Computed values

Q: What does HSE06 hybrid DFT give for Au<sub>2</sub>HgSiS<sub>2</sub>Se<sub>2</sub> (C2, #5)?
A: The calculated smallest direct gap is 2.366 eV.

Q: What does OFR2 give for CdSbO<sub>2</sub>Cl (P2<sub>1</sub>/m, #11)?
A: The calculated smallest direct gap is 2.729 eV.

Q: What does r2SCAN+rVV10 give for Ga<sub>3</sub>AlSbAs<sub>3</sub> (Pm, #6)?
A: The calculated smallest direct gap is 0.593 eV.

Task: estimate the evGW@r2SCAN result for PbHgS<sub>2</sub> (Pmc2<sub>1</sub>, #26).
Answer: calculated smallest direct gap 2.249 eV